According to DFT-r2SCAN, CaHo3Ni4B16 (Pm) (remark: 4f moments left out) has a magnetic moment per atom of 0.0 Bohr magnetons per atom.

According to r²SCAN+rVV10, trigonal Ga₂Mn₂S₅ (P-3m1) has a magnetic moment per atom of 0.0 Bohr magnetons per atom.